DFT results

r²SCAN+rVV10 run on InGaZnO4 (amorphous), reaction In-O + H2S → In-SH + H-O of one molecule with one In-O bond, at one 2.09 Å bond picked for a low transition state, with the attacked In bonded to 5 O, and the leaving O to 1 Zn and 2 In at angles of 93° and 132° to the bond, before the molecule comes (remark: a learned potential made the glass) finished: net atomic charge on the attacked In (Bader) = 1.92 e, partial charge (Bader) on the leaving O = -1.24 e
r²SCAN+rVV10 run on In2O3 (amorphous), reaction In-O + H2 → In-H + H-O of one molecule with one In-O bond, at one 2.05 Å bond picked for a low product, with the attacked In bonded to 5 O, and the leaving O to 3 In at angles of 100° and 141° to the bond, with the molecule beside it, before it reacts (remark: a learned potential made the glass) finished: net atomic charge on the attacked In (Bader) = 1.90 e, partial charge (Bader) on the leaving O = -1.26 e, Bader charge of the molecule's attacking hydrogen = -0.09 e, Bader charge on the transferred H atom = 0.06 e